Simulation summary

| crystal | symmetry | theory | result |
|---|---|---|---|
| Ba₃Zr₂O₆ | #139 | r²SCAN | lattice constant a 4.204 Å; lattice constant c 21.77 Å |
| AsSBr | P21/m | HSE06+D3 | lattice constant a 6.290 Å; lattice constant b 3.711 Å; lattice constant c 6.729 Å; density 3.952 g/cm³; mean distance to the nearest neighbour 2.430 Å; β of the conventional cell 90.81 ° |
| In₄AlPSb₄ | #160 | r²SCAN | lattice constant a 4.492 Å; lattice constant c 54.99 Å |
| Y₃PtPd₂Sn₃ | #189 | r²SCAN | lattice constant a 7.501 Å; lattice constant c 4.012 Å; density 8.756 g/cm³; mean distance to the nearest neighbour 2.876 Å; shortest distance between two atoms 2.793 Å |